Simulation summary

GGA-PBE run on NiIrGeSi [P2₁/m] finished: ⟨d⟩ from the Ir site to its 6 NNs = 2.478 angstrom
PBE+D3(BJ) run on TaIrS4 [P2/m] finished: ⟨d⟩ from the Ir site to its 6 NNs = 2.398 angstrom